First-principles data

[DFT-r2SCAN] Ta at the Σ7 (321)[-111] symmetric tilt grain boundary in bcc Mo, one solute atom per 0.93 nm² (remark: not checked against measurements): free surface segregation energy E_seg (bulk Mo substitutional reference, most stable site on either fracture surface, exothermic negative) = 0.03 eV